Calculated properties

Compound; System; Functional; Remark; Result
cubic In2O3; C_{O} defect, charge +4, atom: O with 1 C at 1.29 Å and 2 In at 2.23 to 2.34 Å, 1.3 Å from the defect; HSE06 ΔSCF on r2SCAN geometries; "such values missed their lab check; metastable, as the same atoms form a lower defect"; O 1s core-level shift relative to the perfect crystal 4.45 eV
indium zinc oxide (amorphous, 1 In per 5 Zn); "Zn atom (bonded to 4 O; 3.21 Å from the defect) at an O vacancy (charge +2; the missing O was bonded to 4 Zn; nearest metals Zn at 1.7 Å, Zn at 2.1 Å, Zn at 2.9 Å, Zn at 2.9 Å and Zn at 3.0 Å)"; r2SCAN; "such values missed their lab check; a learned potential made the glass"; "⁶⁷Zn NQCC (C_Q) 20.6 MHz; electric field gradient asymmetry parameter 0.64"
the gas-phase dissociative electron attachment e⁻ + tBuNH2 → (CH3)2CNH2⁻ + CH3; parent molecule: tert-butylamine; B2GP-PLYP-D3(BJ)//ωB97X-D3(BJ); not checked against measurements; 0 K thermochemical threshold energy 3.64 eV
nitrogen-containing SiO2 on the (110) surface of silicon; "Si atom (bonded to 4 Si at 2.31 to 2.41 Å; 0.9 Å into the Si from the interface) in a stack"; r2SCAN ΔSCF on HSE06 geometries; "atoms' shifts narrowly missed their lab check; one small model of the interface; the frozen core made Si's shifts 12% too large in test molecules"; ΔBE(Si 2p) vs. the mean in the Si interior -0.19 eV